formula, method, remark, result
tetragonal MoO₂(001) with a TiN(100) overlayer, r²SCAN+rVV10, -, work of separation 1.89 J m-2; minimum atom–atom distance between film and substrate 1.95 Å; work function difference (TiN minus MoO₂) -1.47 eV
hexagonal Si₃N₄(101̄0)/BaO₂(001), r²SCAN+rVV10 with HSE06 band edges, -, band offset VBM(Si₃N₄) − VBM(BaO₂) 0.171 eV; band offset CBM(Si₃N₄) − CBM(BaO₂) 2.11 eV
LaGa₂(101̄1) with a ThNi₂(101̄0) overlayer, r²SCAN+rVV10, -, work of separation 3.13 J m-2; minimum atom–atom distance between film and substrate 2.32 Å; work function difference (ThNi₂ minus LaGa₂) 1.06 eV
La₂Sn₂O₇(100) with a Pd(100) overlayer, r²SCAN+rVV10, -, minimum atom–atom distance between film and substrate 2.00 Å
BaGeO₃(001)/Sr₄P₂O(101), r²SCAN+rVV10 with HSE06 band edges, -, band offset VBM(BaGeO₃) − VBM(Sr₄P₂O) -4.24 eV; band offset CBM(BaGeO₃) − CBM(Sr₄P₂O) -0.640 eV
Ga₀.₄₃₇₅In₀.₅₆₂₅As/In₀.₇₅Al₀.₂₅As₀.₈₇₅P₀.₁₂₅ heterojunction on a (001) InAs substrate, HSE06+SOC, -, band offset CBM(In₀.₇₅Al₀.₂₅As₀.₈₇₅P₀.₁₂₅) − CBM(In₀.₅₆₂₅Ga₀.₄₃₇₅As) 0.309 eV; band offset VBM(In₀.₅₆₂₅Ga₀.₄₃₇₅As) − VBM(In₀.₇₅Al₀.₂₅As₀.₈₇₅P₀.₁₂₅) 0.238 eV; calculated band gap of Ga0.4375In0.5625As 0.208 eV; calculated band gap of In₀.₇₅Al₀.₂₅As₀.₈₇₅P₀.₁₂₅ 0.755 eV
SnF₃(100) with a ScN(100) overlayer, r²SCAN+rVV10, -, work of separation 1.45 J m-2; minimum atom–atom distance between film and substrate 2.07 Å; interface dipole (ID) -1.98 eV
In₀.₇₅Al₀.₁₈₇₅Ga₀.₀₆₂₅P/Zn₀.₃₁₂₅Cd₀.₁₈₇₅Mg₀.₅S heterojunction on a (110) GaAs substrate, HSE06+SOC, this method failed a lab check: barrier for electrons, band offset CBM(Zn₀.₃₁₂₅Cd₀.₁₈₇₅Mg₀.₅S) − CBM(In₀.₇₅Al₀.₁₈₇₅Ga₀.₀₆₂₅P) 0.0544 eV